## a single Ta adatom at a close-packed step of Pt(100)
RPBE results
remark: the same calculation in r2SCAN+rVV10 missed its lab check on barriers; the adatom is metastable, as it's lower once it enters or rearranges the surface
Ea for hopping on the upper terrace: 1.965 eV
diffusion barrier for hopping along the lower step edge: 1.005 eV
activation energy for hopping down over the step edge, starting at the upper edge: 2.170 eV
Ehrlich–Schwoebel barrier for hopping (step-descent saddle energy minus terrace saddle energy): 0.479 eV
push-out barrier for step descent, from the upper edge: 0.134 eV
ES barrier for descent by exchange, E_saddle(step) − E_saddle(terrace): -1.557 eV

## one Al adatom at the A step of Zr(0001), the step with a square microfacet
r2SCAN+rVV10 results
remark: this method missed its lab check on barriers; the slab's magnetism may be an artefact
Ea for hopping on the upper terrace: 0.162 eV
diffusion barrier for hopping along the lower step edge: 0.475 eV
activation energy for hopping down over the step edge, starting at the upper edge: 1.229 eV
Ehrlich–Schwoebel barrier for hopping (step-descent saddle energy minus terrace saddle energy): 0.932 eV
push-out barrier for step descent, from the upper edge: 0.234 eV
ES barrier for descent by exchange, E_saddle(step) − E_saddle(terrace): -0.063 eV